Computed values

| compound | space group | case | functional | remark | result | experiment |
|---|---|---|---|---|---|---|
| GaAlSb2 | P-4m2 | P-4m2 order with 22% unlike pairs | WC | doubtful: it includes the strain energy of another functional's geometry | energy of formation -0.13 eV per atom | - |
| stannite-type Cu₂HgSnTe₄ | - | uniaxially strained by +2.4% along [001] | SOGGA | - | calculated band gap 0.00 eV | - |
| fluorite AmO₂ | - | (001) biaxial strain, ε_∥ = +2.25%, ε_⊥ = 0 | DFT-HSE06 | doubtful | calculated band gap 0.59 eV | - |
| BeCd₃S₂Se₂ | R3m, no. 160 | - | DFT-PBEsol | - | hole mass (harmonic mean over directions) 0.316 m_e; shear modulus (Hill average) 18.69 GPa; Young's modulus (Hill average) 50.82 GPa; elastic constant C11 83.03 GPa; elastic constant C12 43.99 GPa | - |
| SrFeAlSe4 | P4/nbm | - | AM05 | - | density of states within about 0.4 eV of the Fermi level 0.404 states/eV per atom; spin polarisation near the Fermi level -2.74 %; largest spin moment on one atom 3.512 μB | - |
| PtSeTe | C2/m | - | r²SCAN+rVV10 | - | volume 23.3 Å³ per atom | - |
| PdSiTe | Pca2₁, no. 29 | (100) biaxial strain, ε_∥ = +3%, ε_⊥ = 0 | DFT-r2SCAN | doubtful: the average over energy may be far from the value at the Fermi level itself, and can even change the other way | density of states within about 0.4 eV of the Fermi level 0.211 states/eV per atom | - |
| LaBi | Fm-3m | - | HISS | - | calculated band gap 0.00 eV | band gap 0 eV (NaCl type, a metal, no gap) |